DFT results

clean (110) facet of W, reaction Hf(NMe2)4 → C8H23HfN4* + H* (by C-H scission; Hf(NMe2)4 = tetrakis(dimethylamido)hafnium) at a full inhibitor layer of octylphosphonic acid (bound by OctPO3H2 → PC8H18O3* + ½ H2; 5.4 per nm²), 1.48 nm² supercell, gas pressure 10 Pa by transition-state theory on rev-vdW-DF2//r2SCAN+rVV10 (remark: not checked against measurements; a surface atom is drawn up, over an unknown barrier; from a constrained structure, not a true saddle; its electronic state is in doubt; with estimated vibrations) => base-10 logarithm of the unimolecular rate constant from the adsorbed state in s⁻¹ at 250 °C -120.3
a-HfO2 with an OH site density of 6.7 sites/nm², reaction [C6H4N3]* + Hf(NMe2)4 → NMe2* + [C6H4N3]Hf(NMe2)3* (Hf(NMe2)4 = tetrakis(dimethylamido)hafnium) at a full inhibitor layer of benzotriazole (bound by benzotriazole + OH* → C6H4N3* + H2O; 4.2 per nm²), less one molecule per cell,, 1.19 nm² supercell, gas pressure 10 Pa by transition-state theory on ωB97M-V//r2SCAN+rVV10 (remark: not checked against measurements; from a constrained structure, not a true saddle; in the adsorbed product the ligand only bridges to the surface; one patch of a glass that a learned potential made; the product can fall back, so it assumes a further step that takes 1 s; the top is only an upper limit; the top may be a constrained point on the way into the layer; the top of the way in, as none of the reaction's own was located; with estimated vibrations) => log10 of the net turnover frequency in s⁻¹ at 150 °C, neglecting competing reactions -7.9, log10 of the net turnover frequency in s⁻¹ at 250 °C, neglecting competing reactions -9.7, log10 of the net turnover frequency in s⁻¹ at 350 °C, neglecting competing reactions -11.5
methylated amorphous SiO2 (a model of SiOCH), with 2.8 Si-CH3 and 1.4 OH per nm², reaction O-[C3H9Si]* + Co(iPr-amd)2 → O-Co(iPr-amd)* + [C3H9Si]iPr-amd (Co(iPr-amd)2 = bis(N,N'-diisopropylacetamidinato)cobalt) at a full inhibitor layer of (dimethylamino)trimethylsilane (bound by SiMe3(NMe2) + H* → SiC3H9* + C2H7N; 0.7 per nm²), 1.45 nm² cell, gas at 10 Pa by transition-state theory on HSE06-D3(BJ)//r2SCAN+rVV10 (remark: not checked against measurements; one patch of a glass that a learned potential made; the slab may have a lower form; with estimated vibrations) => base-10 logarithm of the unimolecular rate constant from the adsorbed state in s⁻¹ at 250 °C -12.3
amorphous Al2O3 with 7.2 OH per nm², GaCl3 adsorbed on a full inhibitor layer of aniline (bound by aniline + OH* → C6H6N* + H2O; 4.5 per nm²), less one molecule per cell,, 1.11 nm² cell by ωB97M-V//r2SCAN+rVV10 (remark: not checked against measurements; it binds more strongly between the inhibitors; one patch of a glass that a learned potential made; the slab has a lower form) => molecular ΔE_ads (negative for binding) -1.28 eV
clean (110) facet of Cu, bis(ethylcyclopentadienyl)ruthenium adsorbed on a full inhibitor layer of (dimethylamino)trimethylsilane (bound by SiMe3(NMe2) → SiC5H14N* + ½ H2; 1.9 per nm²), less one molecule per cell,, supercell area of 1.08 nm² by optB88-vdW//r2SCAN+rVV10 (remark: not checked against measurements) => molecular ΔE_ads (negative for binding) -1.36 eV
TiN(111) + 1 ML O (next-layer N sites) + 1/3 ML H (on O), reaction C5H13O2Si* + H2 → C5H14O2Si + H* at a full inhibitor layer of trimethoxy(propyl)silane (bound by Si(nPr)(OMe)3 + H* → SiC5H13O2* + CH4O; 1.8 per nm²), supercell area of 1.62 nm² by optB88-vdW//r2SCAN+rVV10 (remark: r2SCAN+rVV10 missed its lab check on layers' densities and losses) => energy change of reaction from isolated reactants to adsorbed products 1.16 eV, energy of the separated products relative to the separated reactants 2.44 eV, desorption energy E_des of the gas-phase product 1.27 eV
(2×2) oxygen-covered Ru(0001) surface (¼ ML in threefold hcp sites), tricarbonyl(trimethylenemethane)ruthenium adsorbed on a full inhibitor layer of aniline (bound by aniline → C6H6N* + ½ H2; 4.0 per nm²), supercell area of 1.76 nm² by r2SCAN+rVV10 => d_min(O_molecule–H_inhibitor) 2.36 Å, height of the precursor Ru atom above the topmost heavy atom of the undisturbed layer 1.5 Å, net QTAIM (Bader) charge of the adsorbed species -0.04 e
amorphous MoO3 with an OH density of 4.1 nm⁻², as a model of native Mo oxide, reaction O-H* + Mo(C6H6)2 → O-Mo(C6H6)(C6H6·H)*, supercell area of 1.46 nm² by optB88-vdW//r2SCAN+rVV10 (remark: not checked against measurements; a structure isn't fully relaxed; one patch of a glass that a learned potential made) => energy change of reaction from isolated reactants to adsorbed products -2.20 eV
Cl-passivated Si(100)-2×1 with each dimer atom bonded to one Cl, reaction Cl* + Hf(MeCp)2Me(OMe) → Me* + Hf(MeCp)2Cl(OMe) (Hf(MeCp)2Me(OMe) = methoxo(methyl)bis(methylcyclopentadienyl)hafnium), 1.18 nm² supercell, gas pressure 10 Pa by transition-state theory on HSE06-D3(BJ)//r2SCAN+rVV10 (remark: r2SCAN+rVV10 missed its lab check on sticking probabilities; a lower path may exist; the saddle covers only part of the step) => E_a(from adsorbed state, 250 °C) in the Arrhenius rate law 0.71 eV, base-10 logarithm of the unimolecular rate constant from the adsorbed state in s⁻¹ at 250 °C 5.0, log10(k_−1/s⁻¹) for the reverse step at 250 °C -6.2, log10 of the fraction of impinging molecules that react at 250 °C -7.9
hydroxylated monoclinic ZrO2(-111), with 4.5 bridging OH per nm², carrying the product of O-H* + Ru(cymene)(chd) → O-Ru(cymene)(chd·H)*, reaction Ru(cymene)(chd·H)* + H2 → RuH(cymene)* + chd·H2, supercell area of 1.33 nm² by ωB97M-V//r2SCAN+rVV10 (remark: not checked against measurements; a lower path may exist) => transition-state energy relative to the adsorbed state 1.06 eV, transition-state energy relative to the separated reactants 0.90 eV